First-principles data

Compound  Space group  System  Theory  Result  expt.
CdAl4P4Te  R3m  -  SevenNet-0 (machine-learned potential)  lowest optical phonon at the zone centre (negative if imaginary) 30.64 cm⁻¹  -
ZrNi2Cu  P4/mmm  -  PBEsol  lowest optical phonon at the zone centre (negative if imaginary) 130.1 cm⁻¹  -
21R-SiC  -  -  PBEsol  lowest optical phonon at the zone centre (negative if imaginary) 122.8 cm⁻¹; mean lattice thermal conductivity at 300 K 364.2 W/(m K); lattice thermal conductivity across the c axis at 300 K 406.1 W/(m K); lattice thermal conductivity along the c axis at 300 K 280.5 W/(m K); mean lattice thermal conductivity at 300 K with a single isotope of each element 409.6 W/(m K)  SiC (6H, P63mc): thermal conductivity = 5 W/(cm K), thermal conductivity = 490 W/(m K) (single crystal, in the basal plane, 300 K, high purity), thermal conductivity = 273 W/(m K) (single crystal, along c, 300 K, semi-insulating)
Sr3InO  Pm-3m  -  HSE06  lowest optical phonon at the zone centre (negative if imaginary) 82.00 cm⁻¹  -
BaAu2Si2  I4/mmm  -  vdW-DF-cx  lowest optical phonon at the zone centre (negative if imaginary) 48.52 cm⁻¹  -
chalcopyrite CuAlTe2  -  -1.6% biaxial strain in the (001) plane  PBEsol  lowest optical phonon at the zone centre (negative if imaginary) 56.29 cm⁻¹  -
Ag2PbGeCl6  R3  -  r²SCAN  lowest optical phonon at the zone centre (negative if imaginary) 29.07 cm⁻¹; mean electronic relative permittivity 3.833; long-wavelength refractive index (mean over directions) 1.958; birefringence (extraordinary less ordinary index) -0.048  -
Hf3TaC  Pm-3m  -  SOGGA  lowest optical phonon at the zone centre (negative if imaginary) 108.7 cm⁻¹  -
TiGaSi  Cmcm  +2.4% biaxial strain in the (001) plane, other dimensions held  SevenNet-0 (machine-learned potential)  lowest optical phonon at the zone centre (negative if imaginary) 59.19 cm⁻¹  -
CuCoP  F-43m  -  PBEsol  lowest optical phonon at the zone centre (negative if imaginary) 225.9 cm⁻¹  -
Hf2Ta3Rh  R-3m  -  PBEsol  lowest optical phonon at the zone centre (negative if imaginary) 79.94 cm⁻¹; resistivity from phonons at 300 K (in the basal plane) 27.43 μΩ cm; resistivity from phonons at 300 K (along c) 16.84 μΩ cm; electron-phonon coupling constant λ 0.222; electrons' mean free path at 300 K 9.914 nm  -
NbIr  P4/mmm  +1.6% biaxial strain in the (110) plane, other dimensions held  HSE06  lowest optical phonon at the zone centre (negative if imaginary) 135.9 cm⁻¹  -
ScHfIrAg  F-43m  -  HSE06  lowest optical phonon at the zone centre (negative if imaginary) 66.82 cm⁻¹  -
KB3S5  P1  -  MACE-MPA-0 (machine-learned potential)  lowest optical phonon at the zone centre (negative if imaginary) 66.72 cm⁻¹  -
Rb3CuI2  Immm  -  HSE03  lowest optical phonon at the zone centre (negative if imaginary) 36.82 cm⁻¹  -
NaO2Cl  C2/c  +0.5% uniaxial strain along [001]  PBEsol  lowest optical phonon at the zone centre (negative if imaginary) 65.55 cm⁻¹; mean electronic relative permittivity 2.680; long-wavelength refractive index (mean over directions) 1.637  -
Na3SbS4  P-43m  -  PET-OMAD-S (machine-learned potential)  lowest optical phonon at the zone centre (negative if imaginary) 46.71 cm⁻¹  -
TiTaWMo  Cmm2  -  EAM (force field)  lowest optical phonon at the zone centre (negative if imaginary) 69.47 cm⁻¹  -
Cr2MoVN4  P3m1  +1.6% biaxial strain in the (0001) plane  r²SCAN  lowest optical phonon at the zone centre (negative if imaginary) 156.5 cm⁻¹  -
AuPd4  I4/mmm  -  LDA  lowest optical phonon at the zone centre (negative if imaginary) 108.9 cm⁻¹  -
Mg2CdZnO4  I-42m  +1.6% biaxial strain in the (001) plane  PBEsol  lowest optical phonon at the zone centre (negative if imaginary) 121.8 cm⁻¹; mean electronic relative permittivity 4.221; long-wavelength refractive index (mean over directions) 2.054  -
Ba2LaSbO6  R-3  -  PBEsol  lowest optical phonon at the zone centre (negative if imaginary) 35.78 cm⁻¹; mean electronic relative permittivity 4.411; long-wavelength refractive index (mean over directions) 2.100; birefringence (extraordinary less ordinary index) -0.029  -
C15 ZrCr2  Fd-3m  -  r²SCAN  lowest optical phonon at the zone centre (negative if imaginary) 189.3 cm⁻¹  -
V5Pt  C2/m  -  HSE06  lowest optical phonon at the zone centre (negative if imaginary) 140.5 cm⁻¹  -